orthorhombic IrRu3O8 (space group Immm)
functional: r2SCAN
volume: 10.5 Å³ per atom